BiPbLiF<sub>8</sub> [I-4] was studied in DFT (r2SCAN), where its calculated energy gap equals 3.0 eV.
Within DFT (r2SCAN), Sn<sub>5</sub>In<sub>6</sub>Ca [Immm] is found to have an In 5s PDOS per atom integrated over occupied states of 1.4, an In 5s-band center vs. E<sub>F</sub> (occupied states) of -4.64 eV, an In 5p PDOS per atom integrated over occupied states of 1.8, an In 5p-band center vs. E<sub>F</sub> (occupied states) of -3.60 eV, a Sn 5s PDOS per atom integrated over occupied states of 1.6 and a Sn 5s-band center vs. E<sub>F</sub> (occupied states) of -6.56 eV.